Computed values

Compound  Symmetry  System  Functional  Remark  Result
rhombohedral ZrKTe2  R3m  -  PET-OMat-S (machine-learned potential)  -  shear modulus (Hill average) 17.69 GPa; Young's modulus (Hill average) 44.95 GPa; elastic constant C11 53.62 GPa; elastic constant C12 19.26 GPa; elastic constant C13 22.84 GPa; elastic constant C33 57.43 GPa
beta-Y2Si2O7  C2/m  -  DFT-r2SCAN  -  energy of formation -3.51 eV per atom
trigonal Ti2TaSiC4  P3m1  -  DFT-r2SCAN  -  density of states within about 0.2 eV of the Fermi level 0.270 states/eV per atom
tetragonal Ga4ZnLiCo6  I4/mmm  +1% biaxial strain in the (100) plane, other dimensions held  SevenNet-l3i5 (machine-learned potential)  -  energy relative to the unstrained cell 2.386 meV/atom; mean in-plane stress, positive in tension 3.150 GPa
V4N  Pm-3m  -0.5% biaxial strain in the (110) plane  DFT-r2SCAN  -  density 6.039 g/cm³; mean distance to the nearest neighbour 2.113 Å; shortest distance from V to its first shell of neighbours 1.945 Å; longest distance from V to its first shell of neighbours 2.799 Å; strain normal to the (110) plane 1.270 %
rhombohedral CdCsAs3O6  R3  -  DFT-r2SCAN  -  mean electron mass 0.90 electron masses
rhombohedral In4Ba3O9  R32  -  LAK  doubtful  hole mass (harmonic mean over directions) 1.638 m_e
cubic BiBa2AsO6  Fm-3m  -  DFT-PBEsol  -  mean electronic relative permittivity 5.859; long-wavelength refractive index (mean over directions) 2.421; birefringence (extraordinary less ordinary index) 0.000
tetragonal MoSrPO2  P4/mmm  -  optB88-vdW  -  density of states within about 0.2 eV of the Fermi level 0.331 states/eV per atom
trigonal Cd2PbTe3  P3m1  -  N12  -  volume 38.4 Å³ per atom
orthorhombic Al4Cu2AsPSe4  C222  -  DFT (LDA)  doubtful: it includes the strain energy of another functional's geometry  energy of formation -0.58 eV per atom
BeCN2  I-42d  -0.75% biaxial strain in the (001) plane  mBEEF  -  hole mass (harmonic mean over directions) 1.780 m_e; energy relative to the unstrained cell 0.759 meV/atom; mean in-plane stress, positive in tension -0.954 GPa
1T-TiSe2  -  +0.75% uniaxial strain along [11-20]  HSE06+D3(BJ)  -  density of states within about 0.2 eV of the Fermi level 0.074 states/eV per atom
rhombohedral CrMn2GeS6  R3  -  optB88-vdW  -  net moment 0.60 μB per atom
Cu6TaVTe8  P-4m2  +2% biaxial strain in the (110) plane  DFT-PBEsol  -  mean electron mass 1.11 electron masses
monoclinic CuScSSe  C2/m  -  PET-OMAD-S (machine-learned potential)  -  volume 18.9 Å³ per atom
tetragonal Ga4AuAg2Sr  I4/mmm  +3.6% uniaxial strain along [001]  v2-sregTM  -  density of states within about 0.4 eV of the Fermi level 0.390 states/eV per atom
tetragonal CoIr4Zr5  P4/mmm  -  DFT-r2SCAN  doubtful: it includes the strain energy of another functional's geometry  energy of formation -0.75 eV per atom
TiMnCo2  P4/mmm  -  MACE-MPA-0 (machine-learned potential)  -  shear modulus (Hill average) 71.08 GPa; Young's modulus (Hill average) 188.3 GPa; elastic constant C11 282.4 GPa; elastic constant C12 86.05 GPa; elastic constant C13 161.8 GPa; elastic constant C33 232.0 GPa
monoclinic Sc2GeO5  C2/c  -  DFT-r2SCAN  -  lowest optical phonon at the zone centre (negative if imaginary) 98.82 cm⁻¹; mean electronic relative permittivity 3.671; long-wavelength refractive index (mean over directions) 1.916
orthorhombic Ta2MgS4  Imm2  at 16 GPa  v2-sregTM  -  calculated smallest direct gap 0.478 eV
hexagonal W3TaSe8  P-6m2  -1.6% biaxial strain in the (0001) plane  GFN1-xTB (tight binding)  -  density of states within about 0.4 eV of the Fermi level 0.367 states/eV per atom; energy relative to the unstrained cell 5.991 meV/atom; mean in-plane stress, positive in tension -3.054 GPa
hexagonal Au5La  P6/mmm  on the lattice of PuAu5  DFT-PBEsol  -  bulk modulus 145 GPa
hexagonal Li5Cd  P-62m  -  BEEF-vdW  -  energy of formation -0.12 eV per atom